Compound & System & Functional & Remark & Vertical rise of the escaping fragment at 200.8 fs [angstrom] & Vertical rise of the escaping fragment at 263.8 fs [angstrom] & Vertical rise of the escaping fragment at 347.6 fs [angstrom] & Vertical rise of the escaping fragment at 435.7 fs [angstrom] & Vertical rise of the escaping fragment at 515.44 fs [angstrom] \\
\hline
hydroxylated monoclinic HfO2(001), with 7.6 bridging OH per nm², then modified (added HF: 5.7 per nm²) & recoil ejection of HfF from the surface, kick along the outward normal to the group HfF as a whole, which has 5 Hf-O and 1 Hf-F bonds to the surface and whose Hf lies 1.93 Å below the highest atom, 1.06 nm² cell at 0 K, one trajectory after a recoil of 13.02 eV, the departing fragment being the kicked atoms with any ligands that hung on them, less any that have broken away & r²SCAN molecular dynamics & may be off, as the trajectory didn't conserve energy well & 3.50 & 4.01 & 4.50 & 5.00 & 5.50 \\